Compound, Space group, System, Functional, Remark, Lowest plasmon excitation energy (polarization-averaged or polarized along the best-conducting direction) [eV]
hexagonal OsB, -, -, "r2SCAN, for the best-conducting or the mean polarisation", -, 1.58
triclinic Ti13Co2, P-1, -, "r2SCAN, for the best-conducting or the mean polarisation", above a zero of ε1 at 0.37 eV that is too damped to count, 17.18
monoclinic Na2Pt2Ge, C2/c, -, "r2SCAN, for the best-conducting or the mean polarisation", -, 10.59
tetragonal Li4MgZr15N20, I4/m, -, "r2SCAN, for the best-conducting or the mean polarisation", -, 1.92
orthorhombic Sc7SiS5, Cmcm, -, "r2SCAN, for the best-conducting or the mean polarisation", above a zero of ε1 at 2.53 eV that is too damped to count, 18.75
rocksalt ScSe, -, -, "r2SCAN, for the best-conducting or the mean polarisation", -, 2.50
tetragonal Li5Sn2Bi, P4/nmm, "wavelength: 1550, thickness: 10", "r2SCAN, for the best-conducting or the mean polarisation", above a zero of ε1 at 3.08 eV that is too damped to count, 12.77
hexagonal Ca3Sc2S5, P6_3/mmc, -, "r2SCAN, for the best-conducting or the mean polarisation", above a zero of ε1 at 0.35 eV that is too damped to count, 11.45